DFT results

Ni₃Co₄Ru (Pmm2) was studied in AM05, where its density of states within about 0.2 eV of the Fermi level equals 1.279 states/eV per atom, its spin polarisation near the Fermi level equals -34.51 % and its largest spin moment on one atom equals 1.701 μB.
Within PET-OMat-S (machine-learned potential), NiCo₆Fe₂Sc₃ (R-3m) is found to have a volume of 13.3 Å³ per atom.